r²SCAN run on UOS (P4/nmm) finished: largest spin moment on one atom = 2.007 μB [lab value: ordered moment 2 μB (PbFCl type, for U)]
r²SCAN run on AuSn4Sb3 (Pmn21), Li substituting for Sn (site 1 of 3), 1 in 16 finished: density of states within about 0.4 eV of the Fermi level = 0.187 states/eV per atom
PET-OMat-S (machine-learned potential) run on MoVZrGe2 (Pmc2_1) finished: formation energy = -0.37 eV/atom
HSE run on PdMoTiZr(110) slab (F-43m), 6.8 Å thick layer finished: density of states within about 0.2 eV of the Fermi level = 0.666 states/eV per atom
SG4 run on Ca2Rh3As (R-3m), neutral B interstitial, 24-atom cell, from the pure elements (remark: doubtful: it includes the strain energy of another functional's geometry) finished: formation energy = 1.34 eV
HSE12s run on Al5Mn(10-10) slab (P-62m), 4.0 Å thick layer (remark: doubtful) finished: work function = 4.08 eV
r²SCAN run on MoAlCN (P3m1) finished: density of states within about 0.4 eV of the Fermi level = 0.384 states/eV per atom
GGA-PBEsol run on CuAg2 (P4/nmm) finished: density of states within about 0.2 eV of the Fermi level = 0.280 states/eV per atom
PET-OMat-S (machine-learned potential) run on RuAsSe (P21/c), (100) surface, 11.2 Å film finished: surface energy = 0.97 J/m2
SCAN+rVV10 run on BeCu2Br4 (I-42m) finished: computed band gap = 2.10 eV
MACE-MPA-0 (machine-learned potential) run on Al5Rh4Ti (P4/mmm), neutral Al monovacancy (site 3 of 3), 40 atoms per supercell, pure elements as reference finished: formation energy = 2.70 eV
HSE run on Nb10Ti (C2/m), Mo substituting for Nb (site 1 of 5), 1 of 30 replaced finished: density of states within about 0.4 eV of the Fermi level = 1.160 states/eV per atom
GGA-PBEsol run on WTa6C7 (C2/m), neutral W on the Ta site (site 1 of 3), 56-atom host supercell finished: density of states within about 0.4 eV of the Fermi level = 0.348 states/eV per atom
GGA-PBEsol run on NiFeHfSi2(100) slab (I-4m2), 5.5 Å thick layer finished: surface energy = 2.70 J/m2
MS2 run on MgZnSn2As4 (I-4), In substituting for Sn (site 1 of 2), 1 in 10 (remark: doubtful: it includes the strain energy of another functional's geometry) finished: substitution energy = 0.57 eV
r²SCAN run on SrCuO2 (Cmcm), Hf substituting for Cu, 1 in 8 finished: lattice constant a = 3.632 Å, lattice constant b = 16.20 Å, lattice constant c = 3.992 Å, mean distance from the doped site to its 4 nearest neighbours = 2.006 Å, change in volume per atom = 2.684 %
SCAN+rVV10 run on TiZrN2 (I4_1/amd) finished: density of states within about 0.2 eV of the Fermi level = 0.397 states/eV per atom
optB86b-vdW run on wurtz-stannite Cu2MgSiS4, Re substituting for Cu, 1 of 8 replaced finished: net spin moment of the cell = 1.998 μB
GGA-PBEsol run on GaZnBa (P6_3/mmc) finished: density of states within about 0.2 eV of the Fermi level = 0.894 states/eV per atom, shear modulus (Hill average) = 14.45 GPa, Young's modulus (Hill average) = 38.48 GPa, elastic constant C11 = 63.02 GPa, elastic constant C12 = 37.54 GPa, elastic constant C13 = 22.28 GPa
LDA run on CoZn2MgF8 (P-1) (remark: doubtful: it includes the strain energy of another functional's geometry) finished: energy of mixing from Mg3CoF8 and Zn3CoF8 in the C2/m structure = 1.418 meV/atom
MS1 run on Hg4CdAs2I4 (P2_1), neutral As monovacancy (site 1 of 2), 44 atoms per supercell, pure elements as reference (remark: doubtful: it includes the strain energy of another functional's geometry) finished: formation energy = 1.87 eV
LDA run on O2I (P21/c), neutral I vacancy (4-fold site), 24-atom cell, O-rich (remark: doubtful: it includes the strain energy of another functional's geometry) finished: formation energy = 2.49 eV
optB86b-vdW run on Zn8Hf(110) slab (I4/mmm), 11.7 Å thick layer finished: density of states within about 0.2 eV of the Fermi level = 0.402 states/eV per atom
r²SCAN run on Ga5CoIr6(001) slab (Immm), 19.1 Å thick layer finished: density of states within about 0.2 eV of the Fermi level = 0.279 states/eV per atom, spin polarisation near the Fermi level = 0.66 %, largest spin moment on one atom = 2.189 μB